Computed values

PBEsol on HSE06 geometries predicts that the model's 9 Zn atoms bonded to five O in the amorphous InGaZn4O7 in a stack of a-Al2O3/a-InGaZn4O7 stack (remark: atoms' shifts narrowly missed their lab check; one small model of the interface) has a mean Zn 2p chemical shift (initial state) from the average binding energy in the bulk-like region of the amorphous InGaZn4O7 of -0.13 eV, a minimum initial-state Zn 2p core-level shift relative to the mean line inside the amorphous InGaZn4O7 of -0.42 eV and a maximum initial-state Zn 2p binding energy minus the corresponding average inside the amorphous InGaZn4O7 of 0.28 eV.
PBEsol on HSE06 geometries gives the model's 4 Zn atoms bonded to five O in the amorphous InGaZnO4 in a stack of amorphous SiO2 on amorphous InGaZnO4 (remark: atoms' shifts narrowly missed their lab check; one small model of the interface) a mean Zn 2p chemical shift (initial state) from the average binding energy in the bulk-like region of the amorphous InGaZnO4 of -0.17 eV, a minimum initial-state Zn 2p core-level shift relative to the mean line inside the amorphous InGaZnO4 of -0.29 eV and a maximum initial-state Zn 2p binding energy minus the corresponding average inside the amorphous InGaZnO4 of 0.00 eV.